Simulation summary

Within DFT-r2SCAN, Fe3CoAl4 (I4/mmm) is found to have a formation energy of -0.26 eV per atom.

tetragonal Au1 In1 Se2 (I-42m) was studied in DFT-r2SCAN, where its lattice thermal conductivity along the a axis at 300 K from the Boltzmann transport equation with r2SCAN equals 3.37 W m-1 K-1, its lattice thermal conductivity along the b axis at 300 K (BTE, r2SCAN) equals 3.37 W m-1 K-1, its r2SCAN BTE lattice thermal conductivity along c at 300 K equals 1.08 W m-1 K-1, its phonon mean-free-path at a normalised accumulated thermal conductivity of 0.5 at 300 K (Peierls–Boltzmann equation, r²SCAN) equals 33.6 nm, its κL (avg., isotopically pure, 300 K, r2SCAN-BTE) equals 2.62 W m-1 K-1 and its four-phonon contribution to the total scattering rate of heat-carrying phonons at 300 K (BTE, r2SCAN) equals 14.8 %.

the (013) monoclinic Mo1 Nb2 Ti3 surface (P2_1/m) was studied in DFT-r2SCAN, where its work function equals 4.47 eV.

Within DFT-r2SCAN, Ag2HgSiSe2S2 (C2) is found to have a net magnetization of 0.00 μB/atom.

Within DFT-r2SCAN, orthorhombic B4 Cr1 Y1 (Pbam) is found to have a net magnetization of 0.00 μB/atom.

spinel ZnRh2O4 was studied in DFT-HSE06, where its calculated electronic band gap equals 2.92 eV. Experimentally, it has a band gap of 2.1 eV (normal spinel, approximate; ligand-field gap).

Within HSE06+D3, rhombohedral I3 Ir1 Te6 (R-3c) is found to have a calculated electronic band gap of 1.28 eV.

Within Boltzmann equation in the hybrid HSE06, α-Hf2O(PO4)2 (C2/m) is found to have a relative coherence contribution to the lattice thermal conductivity at 300 K (BTE, HSE06) of 4.21 %, a κL anisotropy (max/min) at 300 K from the HSE06 phonon BTE of 2.95, a lowest directional lattice thermal conductivity at 300 K from the Boltzmann transport equation with HSE06 of 3.46 W m-1 K-1, an average phonon linewidth-to-frequency ratio at 300 K from the Boltzmann transport equation with HSE06 of 1.66 % and an average lattice thermal conductivity at 300 K (HSE06) of 6.71 W m-1 K-1.

Cu2BeGeS4 (I-4) (temperature: 600, bands: hse06, carriers: electrons, doping: 19) was studied in strained cells' stresses (r2SCAN), where its longitudinal elastic constant supplied to AMSET equals 149 GPa.

Within DFT-r2SCAN, rhombohedral C3 Ti2 W2 (R-3m) is found to have a formation energy of -0.62 eV per atom.

Within DFT-r2SCAN, trigonal Cd1 N2 Zr1 (P3m1) is found to have a shear modulus of elasticity of 60 GPa and an elastic modulus (E) of 161 GPa.

Within Boltzmann equation in r2SCAN+U, monoclinic Ca2 Mo1 O6 Ta1 (P2_1/c) (temperature: 300) is found to have a mean relative phonon linewidth at 300 K (BTE, r2SCAN+U) of 1.85 % and a wave-like tunneling fraction of the lattice thermal conductivity at 300 K from the Boltzmann transport equation with r2SCAN+U of 8.09 %.

tetragonal B2 Co2 Gd1 (I4/mmm) was studied in DFT-r2SCAN, where its shear modulus of elasticity equals 109 GPa and its elastic modulus (E) equals 264 GPa.

double perovskite Sr2ErNbO6 (temperature: 300) was studied in DFT-r2SCAN, where its r2SCAN BTE lattice thermal conductivity along c at 300 K equals 3.08 W m-1 K-1.

La3Bi2Te (C2/m) was studied in DFT-r2SCAN, where its crystallographic density Dx equals 7.39 g/cm³, its E_hull (compound itself excluded from the hull) equals -1 meV atom⁻¹, its energy of cohesion equals 4.62 eV per atom and its N(EF) equals 0.37 per eV per atom.

Within r2SCAN+rVV10, tetragonal ordered InSb0.5As0.5 (P-4m2) is found to have a shear modulus of elasticity of 25 GPa and an elastic modulus (E) of 64 GPa.

Within r2SCAN+rVV10, rhombohedral Br1 Hf1 S1 (R3m) is found to have a crystallographic density Dx of 6.93 g/cm³, an E_hull (compound itself excluded from the hull) of 156 meV atom⁻¹, an energy of cohesion of 5.28 eV per atom and a N(EF) of 0.48 per eV per atom.

Within DFT-r2SCAN, Co7Al3 (P4/mmm) is found to have a shear modulus of elasticity of 121 GPa and an elastic modulus (E) of 299 GPa.

Sn(SO4)2 (C2/c) was studied in r2SCAN+rVV10, where its shear modulus of elasticity equals 13 GPa and its elastic modulus (E) equals 31 GPa.

Within DFT-PBEsol, the (01-15) surface of Zr3TiN4 (R-3m) is found to have a work function of 2.75 eV.

Within linear response in PBEsol, rhombohedral In2 Rh3 S2 (R-3m) is found to have a λe-ph of 0.45.

Within Boltzmann equation in r2SCAN, with K's mass set to 133, tetragonal As1 K1 Mg1 (P4/nmm) (temperature: 300, mass of: K, mass: 133.0) is found to have a κl,avg (300 K, BTE, r2SCAN, mass of one element modified) of 2.71 W m-1 K-1, a lattice thermal conductivity along the most conductive direction at 300 K (BTE, r2SCAN, atomic mass of one element changed) of 3.44 W m-1 K-1, a lowest directional κL at 300 K (r2SCAN, phonon BTE, mass of one element altered) of 1.25 W m-1 K-1, a κL,max/κL,min at 300 K (r²SCAN, BTE, mass of one element modified) of 2.76, an orientationally averaged lattice thermal conductivity κl at 300 K with monoisotopic elements and mass substitution on one species (Peierls–Boltzmann equation, r2SCAN) of 2.77 W m-1 K-1 and an average phonon linewidth-to-frequency ratio at 300 K from the r2SCAN Boltzmann transport equation with the mass of one element modified of 2.03 %.

Within r2SCANh, orthorhombic CaHfO3 (Pnma) is found to have a calculated electronic band gap of 5.94 eV.

triclinic Ba3 Ga4 O9 (P-1) (gap: HSE06, wavelength: 589, thickness: 500) was studied in DFT-r2SCAN, where its calculated Kane energy EP of the lowest direct interband transition equals 0.00 eV.

Within Boltzmann equation in r2SCAN, monoclinic As1 Be1 P1 Si1 (Cc) is found to have a wave-like tunneling fraction of the lattice thermal conductivity at 300 K from the Boltzmann transport equation with r2SCAN of 0.00 %, a ratio of the largest to the smallest principal lattice thermal conductivity at 300 K calculated with r2SCAN of 1.09, a r2SCAN phonon thermal conductivity κph in the direction of poorest heat conduction at 300 K of 73.46 W m-1 K-1, a mode-averaged phonon linewidth normalized by frequency at 300 K with the r2SCAN meta-GGA of 0.3 % and a κl,avg (300 K, phonon BTE, r2SCAN) of 76.13 W m-1 K-1.

the (11-22) hexagonal Be2 Hf1 surface (P6/mmm) was studied in DFT-r2SCAN, where its work function equals 3.95 eV.

In2Sb4Se9 (P-3c1) was studied in HSE06+D3, where its mean atomic volume equals 26.6 A^3/atom.

Within DFT-PBEsol, the (10-12) hexagonal Na1 Sb3 Zn4 surface (P6_3/mmc) is found to have a surface energy σ of 0.37 J m-2.

TiNb3Al2C2 (P3m1) was studied in DFT-PBEsol, where its electrical resistivity of a square nanowire 8 nm wide at 300 K equals 28.3 micro-ohm cm.

Within anisotropic Eliashberg theory in PBEsol, V5C2 (P-1) is found to have a Tc obtained by solving the anisotropic Eliashberg equations of 0.2 K.

AgCuGeSe3 (Cc) was studied in DFT-HSE06, where its calculated electronic band gap equals 0.57 eV.

tetragonal ordered Sn0.25Ge0.75 (P-4m2) was studied in DFT-r2SCAN, where its mean atomic volume equals 25.8 A^3/atom.